Mg6ZnGa (Pm-3) by r²SCAN -> cell volume per atom 20.1 A^3/atom